Computed values

Calculations on cubic ThRhSb (F-43m) with r2SCAN yield a net moment of 0.00 μB/atom.
With PBE, we obtain for cubic Co2MnSi (Pm-3m) a density of 7.43 g/cm³, an energy above competing phases of 84 meV/atom, a cohesive energy of 4.97 eV/atom and a states at Fermi level of 0.28 per eV per atom.